First-principles data

When the (Cu_{Zn}–In_{Zn}) defect complex in wurtzite zinc oxide (charge +1, spin 1/2, about C1 symmetry, nucleus: Cu with 4 O at 1.91 to 2.14 Å, part of the defect and with the most spin) is calculated with HSE06, the Voronoi spin population of the atom is 0.792 electrons, the s-orbital spin population in the atom's PAW sphere is 0.007 electrons, the p-projected spin magnetization within the atom's PAW sphere is 0.008 electrons and the d-orbital spin population in the atom's PAW sphere is 0.767 electrons.
When Al on Si's site next to Sc on Si's site in 4H-SiC (P63mc) (4H polytype, charge -1, spin 1/2, on the hexagonal site of Si and the quasi-cubic site of Si, about Cs symmetry, nucleus: Al with 4 C at 1.95 to 1.99 Å, part of the defect, 1.99 Å from the atom with the most spin) is calculated with HSE06, the e²qQ/h of ²⁷Al is 6.26 MHz, the asymmetry parameter of the electric-field-gradient (EFG) tensor is 0.26, the Voronoi spin population of the atom is 0.007 electrons, the s-orbital spin population in the atom's PAW sphere is -0.003 electrons, the p-projected spin magnetization within the atom's PAW sphere is -0.001 electrons and the d-orbital spin population in the atom's PAW sphere is 0.008 electrons.